First-principles data

compound & symmetry & case & method & remark & result \\
\hline
β-zinc pyrophosphate & C2/m & native O interstitial & r2SCAN with HSE06 band edges & further charges may be stable & unpaired electrons (charge 0) 0.00; unpaired electrons (charge -1) 1; unpaired electrons (charge -2) 0.00 \\
monoclinic NaY(PO₄)F & C2/m & Mg substitutional on Y & r2SCAN with HSE06 band edges & further charges may be stable & unpaired electrons (charge 0) 1; unpaired electrons (charge -1) 0.00 \\
orthorhombic Sr₃As₄ & Fdd2 & Te substitutional on As, site multiplicity 16, Wyckoff letter b, coordinates 0.09, 0.33, 0.48 & r2SCAN+rVV10 with HSE06 band edges & - & unpaired electrons (charge +1) 0.00; unpaired electrons (charge 0) 1; unpaired electrons (charge -1) 0.00 \\
hexagonal La₃CuSnSe₇ & P6₃ & N substitutional on Se, 2b site (1/3, 2/3, 0.19) & r2SCAN+rVV10 with HSE06 band edges & further charges may be stable & unpaired electrons (charge 0) 1; unpaired electrons (charge -1) 0.00 \\
triclinic Na₂Ba₂UO₂S₄ & P-1 & F substitutional on S, crystallographic site 2i, (x, y, z) = (0.32, 0.66, 0.82) & r2SCAN with HSE06 band edges & - & unpaired electrons (charge +1) 0.00; unpaired electrons (charge 0) 1 \\
monoclinic NH₄ScAs₂O₇ & P2₁/c & Sc on the As site, atomic position 4e: 0.44, 0.63, 0.69 & r2SCAN with HSE06 band edges & further charges may be stable; The perfect crystal gains by a distortion that a defect or a carrier set off in another calculation, so it is probably unstable at 0 K, and these numbers are for the undistorted form; From another starting structure this defect rearranged the whole cell, so a lower form exists, its energies are upper limits, and its levels may be wrong & unpaired electrons (charge 0) 0.00; unpaired electrons (charge -1) 1; unpaired electrons (charge -2) 0.00 \\
WOF4 & I4 & Cl on O's site & r2SCAN+rVV10 with HSE06 band edges & further charges may be stable & unpaired electrons (charge +1) 0.00; unpaired electrons (charge 0) 1 \\
orthorhombic BaIn₂Se₄ & Fddd & Fe substitutional on In, site multiplicity 32, Wyckoff letter h, frac. coords 0.09 0.3 0.25 & r2SCAN+rVV10 with HSE06 band edges & further charges may be stable & unpaired electrons (charge +1) 4; unpaired electrons (charge 0) 5; unpaired electrons (charge -1) 4 \\